Relaxed structures from a DFT study of B on Ge's site next to interstitial F in SiGe (F-43m); an ordered alloy

They can include metastable forms, forms that only their symmetry keeps from distorting, and reference structures, such as a clean host or a free molecule. Many lattices were held, and may come from another functional. Learned potentials proposed many of the starting structures, and made any amorphous part.

A supercell with the defect (1 B, 1 F, 107 Ge and 108 Si atoms, charge -1, net moment 1 μB), relaxed in HSE06:
217
Lattice="-0.0001 0 -16.6403 16.6402 0 0.0001 0 -16.6402 0" pbc="T T T"
Ge 13.85 -13.87 -16.639
Ge 8.322 -8.322 -16.639
Ge 13.864 -8.325 -16.636
Ge 11.091 -5.548 -16.628
Ge 8.318 -2.772 -16.625
Ge 13.865 -2.774 -16.638
Ge 11.083 0 -16.635
Si 1.385 -15.253 -15.255
Si 6.942 -15.31 -15.31
Si 4.154 -12.491 -15.261
Si 1.336 -9.704 -15.304
Si 6.933 -9.712 -15.257
Si 4.168 -6.936 -15.251
Si 15.252 -6.935 -15.25
Si 1.386 -4.167 -15.254
Si 4.16 -1.4 -15.261
Si 15.25 -1.385 -15.252
Si 12.461 -15.248 -15.244
Si 9.699 -12.472 -15.246
Si 15.231 -12.48 -15.25
Si 12.473 -9.709 -15.247
Si 9.706 -6.941 -15.24
Si 6.936 -4.176 -15.235
Si 12.478 -4.157 -15.247
Si 9.703 -1.376 -15.232
Ge 5.546 -13.944 -13.944
Ge 16.62 -13.871 -13.87
Ge 2.715 -11.095 -13.925
Ge 8.318 -11.078 -13.854
Ge 5.568 -8.316 -13.863
Ge 11.086 -8.33 -13.851
Ge 16.637 -8.323 -13.867
Ge 2.778 -5.551 -13.862
Ge 13.864 -5.548 -13.865
Ge 5.551 -2.775 -13.859
Ge 11.087 -2.774 -13.857
Ge 16.635 -2.781 -13.87
Ge 2.768 -0.018 -13.872
Ge 13.85 -0.001 -13.868
Ge 8.322 -16.615 -13.842
Ge 11.079 -13.855 -13.846
Ge 13.843 -11.094 -13.843
Ge 8.317 -5.577 -13.832
Si 6.945 -12.578 -12.578
Si 4.079 -9.669 -12.561
Si 4.149 -15.26 -12.492
Si 15.235 -15.257 -12.476
Si 1.379 -12.491 -12.486
Si 15.251 -9.707 -12.476
Si 1.389 -6.936 -12.472
Si 12.481 -6.936 -12.476
Si 4.17 -4.169 -12.47
Si 9.706 -4.165 -12.466
Si 15.246 -4.158 -12.476
Si 1.38 -1.4 -12.48
Si 6.933 -1.378 -12.472
Si 12.464 -1.377 -12.471
Si 9.683 -15.194 -12.429
Si 12.443 -12.47 -12.439
Si 9.713 -9.711 -12.443
Si 6.951 -6.981 -12.415
Ge 4.983 -11.638 -11.657
Ge 5.548 -16.621 -11.093
Ge 11.079 -16.617 -11.088
Ge 2.696 -13.944 -11.094
Ge 13.85 -13.864 -11.085
Ge 16.636 -11.103 -11.095
Ge 2.777 -8.316 -11.072
Ge 13.868 -8.32 -11.086
Ge 5.563 -5.556 -11.077
Ge -0.002 -5.545 -11.092
Ge 11.111 -5.538 -11.084
Ge 2.781 -2.775 -11.089
Ge 8.321 -2.767 -11.084
Ge 13.846 -2.777 -11.091
Ge 16.602 -0.036 -11.096
Ge 8.327 -13.768 -11.009
Ge 11.046 -11.102 -11.016
Ge 8.367 -8.346 -10.997
F 6.434 -10.749 -10.205
Si 1.331 -15.31 -9.699
Si 6.93 -15.224 -9.71
Si 12.44 -15.215 -9.695
Si 4.062 -12.578 -9.695
Si 15.246 -12.48 -9.701
Si 1.383 -9.712 -9.707
Si 12.475 -9.696 -9.697
Si 4.225 -6.981 -9.689
Si 9.752 -6.918 -9.679
Si 15.254 -6.933 -9.704
Si 1.405 -4.175 -9.704
Si 6.946 -4.162 -9.693
Si 12.48 -4.156 -9.694
Si 4.168 -1.378 -9.707
Si 9.701 -1.369 -9.701
Si 15.225 -1.399 -9.7
Si 9.545 -12.264 -9.497
Si 7.354 -9.733 -9.287
Ge 2.799 -16.615 -8.318
Ge 8.32 -16.611 -8.321
Ge 13.844 -16.616 -8.321
Ge 16.637 -13.868 -8.318
Ge 5.631 -13.768 -8.313
Ge 11.032 -13.798 -8.331
Ge 2.786 -11.078 -8.322
Ge 13.856 -11.093 -8.314
Ge 11.064 -8.367 -8.281
Ge 0.002 -8.322 -8.318
Ge 5.643 -8.346 -8.273
Ge 2.807 -5.577 -8.323
Ge 13.856 -5.561 -8.311
Ge 8.337 -5.545 -8.303
Ge 0.015 -2.772 -8.322
Ge 5.556 -2.767 -8.319
Ge 11.093 -2.754 -8.317
B 8.439 -11.049 -8.201
Si 7.143 -12.264 -7.095
Si 4.212 -15.194 -6.958
Si 9.619 -9.86 -7.022
Si 15.25 -15.25 -6.933
Si 9.708 -15.227 -6.932
Si 1.395 -12.472 -6.941
Si 12.47 -12.481 -6.926
Si 4.197 -9.711 -6.928
Si 15.252 -9.709 -6.933
Si 12.465 -6.956 -6.925
Si 1.4 -6.941 -6.935
Si 6.96 -6.918 -6.888
Si 4.174 -4.165 -6.935
Si 15.257 -4.163 -6.935
Si 9.715 -4.146 -6.925
Si 1.408 -1.376 -6.937
Si 6.939 -1.369 -6.939
Si 12.479 -1.373 -6.928
Ge 5.552 -16.617 -5.561
Ge 11.09 -16.621 -5.55
Ge 2.794 -13.855 -5.561
Ge 8.309 -13.798 -5.608
Ge 5.624 -11.102 -5.594
Ge 11.081 -11.081 -5.56
Ge 8.359 -8.367 -5.577
Ge 2.79 -8.33 -5.555
Ge 2.783 -2.774 -5.553
Ge 0.005 0.001 -5.557
Ge 13.864 -13.866 -5.549
Ge 0 -11.096 -5.55
Ge 13.871 -8.32 -5.54
Ge 0.012 -5.548 -5.55
Ge 5.556 -5.538 -5.529
Ge 11.097 -5.547 -5.543
Ge 8.323 -2.754 -5.547
Ge 13.868 -2.771 -5.549
Si 1.396 -15.248 -4.179
Si 6.945 -15.214 -4.201
Si 12.481 -15.249 -4.159
Si 4.202 -12.47 -4.197
Si 9.715 -12.481 -4.171
Si 15.25 -12.48 -4.165
Si 1.394 -9.709 -4.168
Si 6.943 -9.696 -4.166
Si 12.467 -9.705 -4.173
Si 9.715 -6.956 -4.176
Si 4.164 -6.936 -4.159
Si 15.26 -6.933 -4.16
Si 1.393 -4.157 -4.162
Si 6.946 -4.156 -4.16
Si 12.482 -4.158 -4.158
Si 4.169 -1.377 -4.176
Si 9.712 -1.373 -4.161
Si 15.257 -1.384 -4.162
Ge 8.319 -16.616 -2.796
Ge 13.866 -16.638 -2.774
Ge 0.002 -13.869 -2.79
Ge 5.555 -13.864 -2.79
Ge 11.091 -13.866 -2.776
Ge 2.797 -11.094 -2.797
Ge 8.327 -11.093 -2.785
Ge 13.846 -11.098 -2.794
Ge 0.004 -8.325 -2.776
Ge 5.554 -8.32 -2.772
Ge 11.1 -8.32 -2.769
Ge 8.329 -5.561 -2.784
Ge 2.775 -5.548 -2.776
Ge 13.869 -5.547 -2.771
Ge 0.002 -2.774 -2.775
Ge 5.549 -2.777 -2.794
Ge 11.092 -2.771 -2.772
Ge 2.773 -0.001 -2.79
Si 4.164 -15.257 -1.405
Si 9.708 -15.25 -1.39
Si 15.253 -15.249 -1.388
Si 1.391 -12.48 -1.409
Si 6.939 -12.48 -1.395
Si 12.475 -12.48 -1.39
Si 4.164 -9.707 -1.39
Si 9.707 -9.709 -1.388
Si 15.231 -9.71 -1.41
Si 1.39 -6.935 -1.389
Si 6.936 -6.933 -1.386
Si 12.48 -6.933 -1.38
Si 4.164 -4.158 -1.394
Si 9.706 -4.163 -1.383
Si 15.255 -4.16 -1.385
Si 1.388 -1.385 -1.39
Si 6.94 -1.399 -1.415
Si 12.479 -1.384 -1.383
Ge 2.771 -13.871 -0.02
Ge 8.322 -13.868 -0.004
Ge 5.546 -11.103 -0.005
Ge 11.091 -11.096 0
Ge 16.606 -11.103 -0.034
Ge 2.773 -8.323 -0.003
Ge 0 -5.554 0
Ge 5.548 -5.545 -0.002
Ge 2.77 -2.781 -0.005
Ge 5.545 -0.036 -0.038
Ge 16.638 0.001 -0.002
